Simulation summary

At the DFT-LDA level, wurtzite-structure ZnO with 8.33% of its cation sites occupied by Ca ((0001) growth plane, +2% biaxial strain, one quasi-random Zn$_{44}$Ca$_4$O$_{48}$ simulation cell, free of domain walls) (remark: not checked against measurements) shows a piezoelectric constant e33 of 1.84 C/m², a piezoelectric constant e31 of -0.52 C/m², a piezoelectric constant e15 of -0.42 C/m² and a piezoelectric constant e31,f of a clamped film of -1.77 C/m².
At the HSE level, wurtzite ZnO with 8.33% Na and 8.33% Y on the cation sublattice (zero stress, single Zn$_{40}$Na$_4$Y$_4$O$_{48}$ SQS, monodomain state) (remark: not checked against measurements) shows a piezoelectric constant e33 of 1.44 C/m², a piezoelectric constant e31 of -0.67 C/m², a piezoelectric constant e15 of -0.42 C/m² and a piezoelectric constant e31,f of a clamped film of -1.52 C/m².
According to GGA-PBEsol, wurtzite AlN with hafnium substituted on 6.25% of cation sites and a compensating cation-vacancy concentration of 2.08% of cation sites ((0001) growth plane, 0% biaxial strain, one quasi-random Al$_{44}$Hf$_3$N$_{48}$ simulation cell, free of domain walls) (remark: not checked against measurements) has a piezoelectric constant e33 of 1.80 C/m², a piezoelectric constant e31 of -0.60 C/m², a piezoelectric constant e15 of -0.35 C/m² and a piezoelectric constant e31,f of a clamped film of -1.26 C/m².
According to DFT-LDA, Y- and Ta-codoped o-HfO$_2$ (Pca2₁), Y at 6.25% and Ta at 6.25% of the cation sublattice (fully relaxed (zero stress), one Hf$_{28}$Y$_2$Ta$_2$O$_{64}$ SQS realization, single ferroelectric domain, Voigt axes 1 ∥ long lattice vector and 3 ∥ P counted from fluorite) (remark: not checked against measurements) has a piezoelectric constant e33 of -1.50 C/m², a piezoelectric constant e31 of -1.30 C/m², a piezoelectric constant e32 of -1.35 C/m², a piezoelectric constant e15 of -0.15 C/m² and a piezoelectric constant e24 of 0.74 C/m².
At the GGA-PBEsol level, wurtzite AlN with 4.17% Ca and 4.17% Ge on the cation sublattice (zero stress, single Al$_{44}$Ca$_2$Ge$_2$N$_{48}$ SQS, monodomain state) (remark: not checked against measurements) shows a piezoelectric constant e33 of 1.55 C/m², a piezoelectric constant e31 of -0.61 C/m², a piezoelectric constant e15 of -0.36 C/m² and a piezoelectric constant e31,f of a clamped film of -1.12 C/m².
According to r²SCAN, wurtzite-structure AlN with 2.08% of its cation sites occupied by B (zero stress, single Al$_{47}$BN$_{48}$ SQS, monodomain state) (remark: not checked against measurements) has a piezoelectric constant e33 of 1.44 C/m², a piezoelectric constant e31 of -0.56 C/m², a piezoelectric constant e15 of -0.28 C/m² and a piezoelectric constant e31,f of a clamped film of -0.96 C/m².
At the GGA-PBEsol level, polar orthorhombic (Pca21) Hf0.5Zr0.5O2 with Ga on 6.25% of the cation sites and compensating vacancies on 1.56% of the O sites ((111) film at +2% biaxial strain, one quasi-random Hf15Zr15Ga2O63 cell, single domain, axis 1 the long one and 3 along the polarization as counted from fluorite) (remark: not checked against measurements; functionals disagree widely) shows a piezoelectric constant e33 of -1.39 C/m².
According to GGA-PBEsol, polar orthorhombic ZrO$_2$ (space group 29) with cation-site Ba at 6.25% and compensating O vacancies on 3.12% of the O sublattice (biaxially strained (+2%) (111) film, one Zr$_{30}$Ba$_2$O$_{62}$ special quasi-random supercell, monodomain state, direction 1 the long axis and direction 3 the polar axis, with P measured from fluorite) (remark: not checked against measurements; the polar phase is strongly distorted) has a piezoelectric constant e33 of -1.97 C/m², a piezoelectric constant e31 of -1.48 C/m², a piezoelectric constant e32 of -2.18 C/m², a piezoelectric constant e15 of -0.25 C/m² and a piezoelectric constant e24 of 0.41 C/m².
According to GGA-PBEsol, polar orthorhombic (Pca21) Hf0.5Zr0.5O2 with Ga on 9.38% of the cation sites and V on 9.38% of the cation sites (stress-free, one quasi-random Hf13Zr13Ga3V3O64 cell, single domain, axis 1 the long one and 3 along the polarization as counted from fluorite) (remark: not checked against measurements) has a piezoelectric constant e33 of -1.28 C/m², a piezoelectric constant e31 of -2.82 C/m², a piezoelectric constant e32 of -1.82 C/m², a piezoelectric constant e15 of -0.59 C/m² and a piezoelectric constant e24 of 0.67 C/m².
According to r²SCAN, polar orthorhombic Hf$_{0.5}$Zr$_{0.5}$O$_2$ (space group 29) with cation-site Gd at 6.25% and compensating O vacancies on 1.56% of the O sublattice (biaxially strained (-1%) (111) film, one Hf$_{15}$Zr$_{15}$Gd$_2$O$_{63}$ special quasi-random supercell, monodomain state, direction 1 the long axis and direction 3 the polar axis, with P measured from fluorite) (remark: not checked against measurements) has a piezoelectric constant e33 of -1.39 C/m², a piezoelectric constant e31 of -1.29 C/m², a piezoelectric constant e32 of -1.57 C/m², a piezoelectric constant e15 of -0.19 C/m² and a piezoelectric constant e24 of 0.68 C/m².
At the DFT-LDA level, wurtzite Al0.75Sc0.25N with Ca on 6.25% of the cation sites and compensating vacancies on 2.08% of the N sites (stress-free, one quasi-random Al33Sc12Ca3N47 cell, single domain) (remark: not checked against measurements) shows a piezoelectric constant e33 of 2.69 C/m², a piezoelectric constant e31 of -0.72 C/m², a piezoelectric constant e15 of -0.37 C/m² and a piezoelectric constant e31,f of a clamped film of -2.35 C/m².
At the r²SCAN level, polar orthorhombic ZrO$_2$ (space group 29) with cation-site Gd at 6.25% and compensating O vacancies on 1.56% of the O sublattice (fully relaxed (zero stress), one Zr$_{30}$Gd$_2$O$_{63}$ SQS realization, single ferroelectric domain, Voigt axes 1 ∥ long lattice vector and 3 ∥ P counted from fluorite) (remark: not checked against measurements) shows a piezoelectric constant e33 of -1.01 C/m², a piezoelectric constant e31 of -1.07 C/m², a piezoelectric constant e32 of -1.62 C/m², a piezoelectric constant e15 of -0.09 C/m² and a piezoelectric constant e24 of 0.84 C/m².
According to GGA-PBEsol, wurtzite GaN with Sc on 50% of the cation sites, with the dopants filling adjacent basal planes in turn (stress-free, Ga24Sc24N48 cell, single domain) (remark: not checked against measurements) has a piezoelectric constant e33 of 1.23 C/m², a piezoelectric constant e31 of -0.39 C/m², a piezoelectric constant e15 of -0.30 C/m² and a piezoelectric constant e31,f of a clamped film of -1.01 C/m².
At the r²SCAN level, wurtzite AlN with 16.7% Zn and 16.7% Ge on the cation sublattice (zero stress, single Al$_{32}$Zn$_8$Ge$_8$N$_{48}$ SQS, monodomain state) (remark: not checked against measurements) shows a piezoelectric constant e33 of 1.06 C/m², a piezoelectric constant e31 of -0.49 C/m², a piezoelectric constant e15 of -0.30 C/m² and a piezoelectric constant e31,f of a clamped film of -0.76 C/m².
According to GGA-PBEsol, polar orthorhombic Hf$_{0.5}$Zr$_{0.5}$O$_2$ (space group 29) with cation-site Sm at 6.25% and compensating O vacancies on 1.56% of the O sublattice (fully relaxed (zero stress), one Hf$_{15}$Zr$_{15}$Sm$_2$O$_{63}$ SQS realization, single ferroelectric domain, Voigt axes 1 ∥ long lattice vector and 3 ∥ P counted from fluorite) (remark: not checked against measurements) has a piezoelectric constant e33 of -1.46 C/m², a piezoelectric constant e31 of -1.34 C/m², a piezoelectric constant e32 of -1.58 C/m², a piezoelectric constant e15 of -0.21 C/m² and a piezoelectric constant e24 of 0.69 C/m².
At the DFT-LDA level, Ce-doped polar orthorhombic ZrO$_2$ (Pca2₁) with Ce on 12.5% of cation sites (fully relaxed (zero stress), one Zr$_{28}$Ce$_4$O$_{64}$ SQS realization, single ferroelectric domain, Voigt axes 1 ∥ long lattice vector and 3 ∥ P counted from fluorite) (remark: not checked against measurements) shows a piezoelectric constant e33 of -1.90 C/m², a piezoelectric constant e31 of -0.81 C/m², a piezoelectric constant e32 of -1.53 C/m², a piezoelectric constant e15 of -0.06 C/m² and a piezoelectric constant e24 of 0.80 C/m².
At the r²SCAN level, polar orthorhombic Hf$_{0.5}$Zr$_{0.5}$O$_2$ (space group 29) with cation-site Sc at 6.25% and compensating O vacancies on 1.56% of the O sublattice (biaxially strained (-2%) (111) film, one Hf$_{15}$Zr$_{15}$Sc$_2$O$_{63}$ special quasi-random supercell, monodomain state, direction 1 the long axis and direction 3 the polar axis, with P measured from fluorite) (remark: not checked against measurements) shows a piezoelectric constant e33 of -1.43 C/m², a piezoelectric constant e31 of -1.01 C/m², a piezoelectric constant e32 of -1.55 C/m², a piezoelectric constant e15 of -0.13 C/m² and a piezoelectric constant e24 of 0.72 C/m².
At the r²SCAN level, orthorhombic Pca2_1 Hf$_{0.5}$Zr$_{0.5}$O$_2$:Sc (6.25% of cation sites) with compensating vacancies on 1.56% and additional uncompensated vacancies on 3.12% of the O sites (fully relaxed (zero stress), one Hf$_{15}$Zr$_{15}$Sc$_2$O$_{61}$ SQS realization, single ferroelectric domain, Voigt axes 1 ∥ long lattice vector and 3 ∥ P counted from fluorite) (remark: not checked against measurements) shows a piezoelectric constant e33 of -1.48 C/m², a piezoelectric constant e31 of -1.53 C/m², a piezoelectric constant e32 of -1.45 C/m², a piezoelectric constant e15 of -0.24 C/m² and a piezoelectric constant e24 of 0.62 C/m².
At the HSE level, wurtzite-structure ZnO with 25% of its cation sites occupied by Mg (zero stress, single Zn$_{36}$Mg$_{12}$O$_{48}$ SQS, monodomain state) (remark: not checked against measurements) shows a piezoelectric constant e33 of 1.27 C/m², a piezoelectric constant e31 of -0.58 C/m², a piezoelectric constant e15 of -0.43 C/m² and a piezoelectric constant e31,f of a clamped film of -1.21 C/m².
At the DFT-LDA level, wurtzite AlN with 8.33% Mg and 8.33% Ti on the cation sublattice ((0001) growth plane, +3% biaxial strain, one quasi-random Al$_{40}$Mg$_4$Ti$_4$N$_{48}$ simulation cell, free of domain walls) (remark: not checked against measurements) shows a piezoelectric constant e33 of 3.00 C/m², a piezoelectric constant e31 of -0.55 C/m², a piezoelectric constant e15 of -0.12 C/m² and a piezoelectric constant e31,f of a clamped film of -2.40 C/m².
At the r2SCAN+rVV10 level, wurtzite AlN with La on 33.3% of the cation sites ((0001) film at +3% biaxial strain, one quasi-random Al32La16N48 cell, single domain) (remark: not checked against measurements) shows a piezoelectric constant e33 of 1.41 C/m², a piezoelectric constant e31 of -0.63 C/m², a piezoelectric constant e15 of -0.63 C/m² and a piezoelectric constant e31,f of a clamped film of -1.25 C/m².
According to r2SCAN+rVV10, wurtzite ZnO with 4.17% Na and 4.17% Al on the cation sublattice (zero stress, single Zn$_{44}$Na$_2$Al$_2$O$_{48}$ SQS, monodomain state) (remark: not checked against measurements) has a piezoelectric constant e33 of 1.30 C/m², a piezoelectric constant e31 of -0.64 C/m², a piezoelectric constant e15 of -0.51 C/m² and a piezoelectric constant e31,f of a clamped film of -1.33 C/m².
At the r²SCAN level, wurtzite-structure AlN with 33.3% of its cation sites occupied by Dy (zero stress, single Al$_{32}$Dy$_{16}$N$_{48}$ SQS, monodomain state) (remark: not checked against measurements) shows a piezoelectric constant e33 of 1.89 C/m², a piezoelectric constant e31 of -0.74 C/m², a piezoelectric constant e15 of -0.39 C/m² and a piezoelectric constant e31,f of a clamped film of -1.71 C/m².
According to r2SCAN+rVV10, polar orthorhombic HfO$_2$ (space group 29) with cation-site Mn at 6.25% and compensating O vacancies on 3.12% of the O sublattice (fully relaxed (zero stress), one Hf$_{30}$Mn$_2$O$_{62}$ SQS realization, single ferroelectric domain, Voigt axes 1 ∥ long lattice vector and 3 ∥ P counted from fluorite) (remark: not checked against measurements) has a piezoelectric constant e33 of -1.16 C/m², a piezoelectric constant e31 of -1.32 C/m², a piezoelectric constant e32 of -1.38 C/m², a piezoelectric constant e15 of -0.19 C/m² and a piezoelectric constant e24 of 0.53 C/m².
According to r²SCAN, polar orthorhombic ZrO$_2$ (space group 29) with cation-site La at 6.25% and compensating O vacancies on 1.56% of the O sublattice (fully relaxed (zero stress), one Zr$_{30}$La$_2$O$_{63}$ SQS realization, single ferroelectric domain, Voigt axes 1 ∥ long lattice vector and 3 ∥ P counted from fluorite) (remark: not checked against measurements) has a piezoelectric constant e33 of -1.49 C/m², a piezoelectric constant e31 of -1.92 C/m², a piezoelectric constant e32 of -1.91 C/m², a piezoelectric constant e15 of -0.37 C/m² and a piezoelectric constant e24 of 0.67 C/m².
According to r2SCAN+rVV10, wurtzite AlN with 12.5% Sr and 12.5% Ge on the cation sublattice (zero stress, single Al$_{36}$Sr$_6$Ge$_6$N$_{48}$ SQS, monodomain state) (remark: not checked against measurements) has a piezoelectric constant e33 of 1.14 C/m², a piezoelectric constant e31 of -0.43 C/m², a piezoelectric constant e15 of -0.38 C/m² and a piezoelectric constant e31,f of a clamped film of -0.79 C/m².
At the DFT-LDA level, wurtzite Al$_{0.75}$Sc$_{0.25}$N with 2.08% Ca and 2.08% Hf on the cation sublattice (zero stress, single Al$_{34}$Sc$_{12}$HfCaN$_{48}$ SQS, monodomain state) (remark: not checked against measurements) shows a piezoelectric constant e33 of 2.48 C/m², a piezoelectric constant e31 of -0.76 C/m², a piezoelectric constant e15 of -0.32 C/m² and a piezoelectric constant e31,f of a clamped film of -2.27 C/m².
At the r²SCAN level, polar orthorhombic (Pca21) ZrO2 with Nb on 12.5% of the cation sites and compensating vacancies on 3.12% of the cation sites (stress-free, one quasi-random Zr27Nb4O64 cell, single domain, axis 1 the long one and 3 along the polarization as counted from fluorite) (remark: not checked against measurements) shows a piezoelectric constant e33 of -1.86 C/m², a piezoelectric constant e31 of -3.34 C/m², a piezoelectric constant e32 of -2.59 C/m², a piezoelectric constant e15 of -0.45 C/m² and a piezoelectric constant e24 of 0.55 C/m².
At the DFT-LDA level, wurtzite AlN with 8.33% Mg and 8.33% Zr on the cation sublattice ((0001) growth plane, -3% biaxial strain, one quasi-random Al$_{40}$Mg$_4$Zr$_4$N$_{48}$ simulation cell, free of domain walls) (remark: not checked against measurements) shows a piezoelectric constant e33 of 1.43 C/m², a piezoelectric constant e31 of -0.87 C/m², a piezoelectric constant e15 of -0.62 C/m² and a piezoelectric constant e31,f of a clamped film of -1.36 C/m².
At the DFT-LDA level, wurtzite Al0.67Sc0.33N with B on 8.33% of the cation sites ((0001) film at +3% biaxial strain, one quasi-random Al28Sc16B4N48 cell, single domain) (remark: not checked against measurements; functionals disagree widely) shows a piezoelectric constant e33 of 4.27 C/m².
At the GGA-PBEsol level, wurtzite AlN with B on 8.33% of the cation sites and La on 8.33% of the cation sites (stress-free, one quasi-random Al40B4La4N48 cell, single domain) (remark: not checked against measurements) shows a piezoelectric constant e33 of 1.75 C/m², a piezoelectric constant e31 of -0.52 C/m², a piezoelectric constant e15 of -0.49 C/m² and a piezoelectric constant e31,f of a clamped film of -1.18 C/m².
According to r²SCAN, Ce-doped polar orthorhombic Hf$_{0.5}$Zr$_{0.5}$O$_2$ (Pca2₁) with Ce on 12.5% of cation sites (biaxially strained (-2%) (001) film, one Hf$_{14}$Zr$_{14}$Ce$_4$O$_{64}$ special quasi-random supercell, monodomain state, direction 1 the long axis and direction 3 the polar axis, with P measured from fluorite) (remark: not checked against measurements) has a piezoelectric constant e33 of -0.75 C/m², a piezoelectric constant e31 of -0.80 C/m², a piezoelectric constant e32 of -1.50 C/m², a piezoelectric constant e15 of 0.01 C/m² and a piezoelectric constant e24 of 0.79 C/m².